{"formula": "reaction Mo(acac)* + O* → Mo(CH3C(O)CC(CH3)O)* + OH* on Mo(110)", "case": "acac: acetylacetonate", "xc": "rev-vdW-DF2", "remark": "this method missed its lab check; the barrier may be far too high, as the path may not begin at the reactant's lowest pose", "activation barrier from the separately adsorbed reactants [eV]": 1.77}
{"formula": "rock-salt GaN co-doped with 8.33 at.% Mg and 4.17 at.% Nb (cation basis)", "case": "fully relaxed, single Ga42Mg4Nb2N48 SQS", "xc": "r²SCAN+rVV10", "volume per cation site [Å³]": 18.99}
{"formula": "amorphous SiO2 with 4.1 OH/nm²", "case": "reaction O-H* + MoF6 → O-MoF5* + HF at a full inhibitor layer of (dimethylamino)trimethylsilane (bound by SiMe3(NMe2) + H* → SiC3H9* + C2H7N; 2.8 per nm²), less one molecule per cell,, 1.45 nm² surface unit cell", "xc": "optB88-vdW//r²SCAN+rVV10", "remark": "not checked against measurements; one patch of a glass that a learned potential made; the slab has a lower form", "transition-state energy (relative to the separated reactants) [eV]": 0.60, "activation barrier (from the adsorbed state) [eV]": 1.12, "reaction energy (from the separated reactants to the adsorbed products) [eV]": -0.23, "reaction energy (from the separated reactants to the separated products) [eV]": 0.10}
{"formula": "gas-phase oxidative-addition pathway from Ir(CH2CHCH2)(CO)2 + NH3 to IrH(CH2CHCH2)(NH2)(CO)2", "xc": "ωB97X-D3(BJ)", "Hirshfeld charge on the Ir in the first reactant [e]": 0.00, "N-H distance (reacting bond in the second reactant) [Å]": 1.01, "N-H Mayer bond order (reacting bond in the second reactant)": 1.00, "Hirshfeld charge on the N in the second reactant [e]": -0.33}